DFT results

Task: estimate the DFT (PBEsol) result for decohesion at a (0001) layer of zirconium atoms substituting for cobalt in Co (cobalt metal) (space group P6$_3$/mmc) (Γ_Zr = 4.78 nm⁻² (1 per 4 primitive 2D cells), cell charge q = 0, cleaved between atomic planes spaced by 1.98 Å) (remark: this method missed its lab check).
Answer: segregation energy per Zr atom from the bulk to the relaxed fracture surface (negative for an embrittler) -1.20 eV and relative change in relaxed W$_{sep}$ vs. the pure crystal -18.2 %